Simulation summary

Q: What does HSE06 give for an Al2V2O7(001) slab [C2/c, No. 15] (4.8 Å thin film)?
A: The conduction band minimum below the vacuum level is 3.9 eV.

Q: What does r²SCAN give for Pd substituting for Cd in Cu2CdGeTe4 [I-42m] (1 in 4) (remark: doubtful: the k-mesh, or the interpolation on it, may be too coarse)?
A: The unit-cell edge length a is 6.126 angstrom and the c lattice constant is 12.00 angstrom.

Q: What does PBEsol give for Cd substituting for In (site 1 of 3) in Sr5In3 [Fmmm] (1 in 12)?
A: The substitution energy E_sub is 0.5 eV.

Task: estimate the PBEsol result for a neutral Pd-site vacancy in Mg10LaPd2 [P-1, No. 2] (26-atom host supercell, chemical potentials taken from the elemental phases) (remark: doubtful: it relaxed to a cell whose proportions differ from the given one's by over 8%).
Answer: ΔEf 2.4 eV

Q: What does BEEF-vdW give for Ta6Nb [C2/m, No. 12]?
A: The DOS near EF (about ±0.2 eV) is 1.367 states/eV per atom.

Q: What does HSE06 give for a MgPb2SSe2(010) slab [Imm2, No. 44] (11.8 Å thin film)?
A: The E_vac − E_VBM is 4.5 eV.

Task: estimate the r²SCAN+D3(BJ) result for Ta substituting for Te in Na2SiTeO6 [R3] (1 in 4).
Answer: substitution energy E_sub -4.3 eV

Q: What does BEEF-vdW give for a substitutional P impurity at the Sb site in paraelectric SbSI (substituted fraction x = 1/8) (remark: doubtful: it includes the strain energy of another functional's geometry)?
A: The substitution energy E_sub is 0.7 eV.

Q: What does RS-DDH give for Cl substituting for F in AuAgF6 [P312] (1 in 18)?
A: The calculated width of the largest electronic gap close to EF is 2.690 eV and the calculated energy of the lowest unoccupied state relative to the highest occupied state is 2.690 eV.

Task: estimate the r²SCAN result for a substitutional Bi impurity at the Te site in KNaCu2Te2 [P-3m1, No. 164] (substituted fraction x = 1/8).
Answer: substitution energy E_sub 1.8 eV

Q: What does r²SCAN+D3(BJ) give for a neutral I-on-Br antisite in Y2O2BrI [P4mm] (48-atom cell)?
A: The average outward displacement of the defect's nearest neighbors is 0.004 angstrom and the largest displacement of a host atom is 0.046 angstrom.

Task: estimate the HSE06 result for HfZn3Al3 [R-3m, No. 166].
Answer: cell volume per atom 18 A^3/atom

Task: estimate the MS-B86bl result for a substitutional Lu impurity at the Y site in Y3Rh9Sn3Si2 [P-62m, No. 189] (substituted fraction x = 1/6) (remark: doubtful: it includes the strain energy of another functional's geometry).
Answer: substitution energy E_sub 0.0 eV

Task: estimate the HSE06 result for I substituting for Se (site 1 of 2) in Y4AsSe3 [Cmmm] (1 in 12).
Answer: DOS near EF (about ±0.4 eV) 0.366 states/eV per atom

Q: What does LDA give for a Mg3Si2(100) slab [P4_32_12, No. 96] (5.2 Å thin film)?
A: The work function Φ is 4.0 eV.

Q: What does PET-OMat-S (machine-learned potential) give for a neutral Rh-site vacancy (site 3 of 3) in Ir2Rh3 [P-1, No. 2] (30-atom cell, Rh-rich growth conditions)?
A: The ΔEf is 1.8 eV.

Q: What does HISS give for a (110) film of Mg3Ir2Ag (about 11 Å thick (on the ordered crystal's own axes), with Pd for the outermost Ag)?
A: The DOS near EF (about ±0.2 eV) is 0.242 states/eV per atom.

Task: estimate the r²SCAN+D3(BJ) result for a neutral Mo-site vacancy in W2MoS5Te [P3m1, No. 156] (cell size N_atoms = 36) (remark: doubtful: the moment doesn't fit the electron count, so bands are partly filled on this k-mesh).
Answer: net spin magnetisation per cell 2.75 Bohr magnetons and highest spin magnetic moment among all atomic sites 0.276 Bohr magnetons

Q: What does PBEsol give for Mn4FePtNi4 [P4mm, No. 99]?
A: The unit-cell edge length a is 2.893 angstrom, the c lattice constant is 14.40 angstrom, the mass density is 9.720 g/cm3, the mean nearest-neighbour distance is 2.476 angstrom and the shortest interatomic distance is 2.393 angstrom.

Task: estimate the vdW-DF2 result for an Ag2PdSnF8(110) slab [P-1, No. 2] (7.5 Å thin film).
Answer: conduction band minimum below the vacuum level 6.0 eV

Q: What does r²SCAN give for SrNi2F6 [P-31m, No. 162]?
A: The unit-cell edge length a is 5.233 angstrom and the c lattice constant is 5.244 angstrom.

Task: estimate the HSE06 result for a ZnBi2O4(010) slab [C2/m, No. 12] (6.8 Å thin film).
Answer: calculated band gap 3.4 eV

Task: estimate the r²SCAN+SOC result for a substitutional Al impurity at the Zn site in BaAuZn2Si [I4mm, No. 107] (substituted fraction x = 1/10) (remark: doubtful: it includes the strain energy of another functional's geometry).
Answer: substitution energy E_sub -0.3 eV

Task: estimate the SOGGA11 result for Hf substituting for Zr in Zr4CoAg [P4/mcc] (1 in 16).
Answer: calculated energy of the lowest unoccupied state relative to the highest occupied state 0.000 eV